Computed values

SCAN run on monoclinic Ga3AlN3As (Pm) finished: average DOS within approximately ±0.4 eV of the Fermi level = 0.048 states/eV per atom
r2SCAN+SOC run on tetragonal CaLaRu2Sn2 (P4mm) finished: average DOS within approximately ±0.2 eV of the Fermi level = 0.574 states/eV per atom